DFT results

formula  case  theory  remark  d<sub>NN</sub> of He [Å]  CN(He)
one helium atom introduced into the amorphous Ti<sub>42</sub>Si<sub>8</sub>N<sub>50</sub> structure  average over structural models, each at its lowest-energy site  r2SCAN meta-GGA  a most stable site has a host atom moved to another place, and a lower one may have been missed; a learned potential made the glass  2.36  6.7